Computed values

the W/TiN/W via interface, bcc W(110) on both sides, with 7 atomic planes of N-terminated rock-salt TiN(111) (from bottom to top, 10:9:10 cell coincidence, strain no more than 1.3%, close-packed rows aligned) was studied in r2SCAN meta-GGA (remark: this method missed its lab check; an idealized interface), where its W_adh (TiN/upper W) equals 4.44 J/m².

atomic N adsorbed on clean Rh(111) (at an adsorbate coverage of 1.01 per square nanometre) was studied in r2SCAN+rVV10 (remark: this method missed its lab check), where its adsorption energy, defined as E(adsorbate/surface) − E(surface) − E(free adsorbate) equals -5.35 eV and its adsorption energy relative to ½ N2 equals -0.55 eV.